First-principles data

TiCsBr3 in C2/m, no. 12
functional: r²SCAN+U+rVV10
C11: 35.1 GPa
C12: 11.3 GPa
C13: 7.4 GPa
C22: 35.3 GPa
C23: 7.4 GPa
C33: 42.9 GPa